DFT results

compound, symmetry, system, functional, remark, result
BaSrMnVO6, "F-43m, #216", -, PBEsol, doubtful, computed band gap 0.00 eV
RbKNaSb, "P63mc, #186", -, SOGGA, -, volume per atom 38.3 Å^3/atom
NbMoPt6, "P4/mmm, #123", -1.5% biaxial (001) strain at constant perpendicular cell length, r2SCAN, -, DOS within ~0.2 eV of EF 0.684 states/eV per atom; degree of spin polarisation around EF 68.93 %; maximum local spin moment 1.829 μB
Ti2Mo3, "R-3m, #166", in the V2Mo3 lattice, r²SCAN-L, -, computed band gap 0.00 eV